tetradymite-type Sb$_2$Te$_2$Se (R$\bar{3}$m), small electron polaron | r2SCAN+rVV10 (remark: no self-trapped carrier was found) | energy gain upon self-trapping 0.00 eV